Calculated properties

amorphous HfO2 surface at a coverage of 6.7 F atoms per nm², F atom (bonded to Hf of the surface) of reacted ClF3 (split into ClF2 (on Hf) and F (on Hf)), at a coverage of 0.84/nm² / r2SCAN+rVV10 (remark: one small patch, and a learned potential made the glass; the surface is metastable, as it has a lower form; other products may be lower) / F–Hf bond length to the surface 2.03 Å / perpendicular height above the outermost heavy atom of the adsorbate-free substrate -1.4 Å